The etch step (*N)Si(OH)3 + H2O(g) → *NH + Si(OH)4(g) (H2O breaking the last Si-N back bond, with a neighbouring group of the surface as the proton's relay; once the site has reacted with 2 H2O) on amorphous Si3N4 with 4.3 NH2 and 4.3 NH per nm² (at the Si that starts bonded to O at 1.63, O at 1.64, O at 1.64 and N at 1.71 Å, whose 1.71 Å bond breaks, 1.16 nm² cell) was studied in transition-state theory on r²SCAN+rVV10 (remark: this method missed its lab check on barriers; a lower path may exist; its edge-sharing tetrahedra may be unusually reactive; one patch of a glass that a learned potential made; one site of one small amorphous model; the surface is metastable, as it has a lower form), where its log10 of the rate of crossing the barrier in s⁻¹ (from the gas at 1 Torr, per free site, 25 °C) equals -48.9, its log10 of the rate of crossing the barrier in s⁻¹ (from the gas at 1 Torr, per free site, 250 °C) equals -27.0, its log10 of the rate of crossing the barrier in s⁻¹ (from the gas at 1 Torr, per free site, 600 °C) equals -15.2, its log10 of the rate constant of crossing the barrier in s⁻¹ (from the adsorbed state, 25 °C) equals -48.6, its log10 of the rate constant of crossing the barrier in s⁻¹ (from the adsorbed state, 250 °C) equals -22.3 and its log10 of the rate constant of crossing the barrier in s⁻¹ (from the adsorbed state, 600 °C) equals -8.2.
AlFI* on Al-terminated NiAl(100) was studied in rev-vdW-DF2 (remark: some starts fell apart, so it may be short-lived), where its net Bader charge on the adsorbate equals -0.75 e, its work function change on adsorption (one adsorbate per 1.0 nm²) equals 0.69 eV and its highest harmonic wavenumber of the adsorbate equals 784 cm-1.
Within ωB97M-V//ωB97X-D3(BJ), the reactant complex of the gas-phase protolysis Cu(dmap)2 + N2H4 → Cu(NH2NH)(dmap) + Hdmap (doublet; Hdmap: 1-dimethylamino-2-propanol, dmap: 1-dimethylamino-2-propoxide) (remark: not checked against measurements) is found to have an enthalpy at 298 K relative to the separated reactants of -47.2 kJ/mol.
Within rev-vdW-DF2, Al(dmap)(CH3) adsorbed on Al-terminated θ-CuAl2(001) precovered with 3.3 dmap per nm² (1.83 nm² cell, dmap: 1-dimethylamino-2-propoxide) (remark: this method missed its lab check on clean surfaces; the clean surface's cell may differ in width; it binds differently on the clean surface) is found to have a change in adsorption energy from the clean surface (positive if weaker) of 2.46 eV.